DFT results

## CCHCH2CO* → CCHCHCO* + H* on Ru(0001)
r2SCAN+rVV10//rev-vdW-DF2 results
remark: not checked against measurements
reaction energy (each species adsorbed separately): -0.55 eV